Computed values

* Dy2Co3Ge5 in C2/c: r2SCAN D(EF) 0.44 per eV per atom
* LaInSb2 in P4/mmm: r²SCAN+rVV10 D(EF) 0.51 per eV per atom
* Pd9PtSn2 in P4/mmm: r2SCAN D(EF) 0.61 per eV per atom
* Sc4RuAl in F-43m: r2SCAN D(EF) 0.89 per eV per atom
* Sc3Mo3Ru10B4 in Amm2: r2SCAN D(EF) 0.30 per eV per atom
* La3CoNi in C2/m: r2SCAN D(EF) 0.84 per eV per atom
* Na2ZnF5 in Immm: r2SCAN D(EF) 0.24 per eV per atom
* SmMn6Ge6 in P6/mmm: r2SCAN D(EF) 0.29 per eV per atom
* C14 Laves phase ErTc2: r2SCAN D(EF) 1.12 per eV per atom
* YMgInGe2 in P3m1: r2SCAN D(EF) 0.092 per eV per atom
* Ba3Pd2Ag3 in Cmcm: r2SCAN D(EF) 0.35 per eV per atom
* Ca2Rh4ZnSn3 in P-4m2: r2SCAN D(EF) 0.43 per eV per atom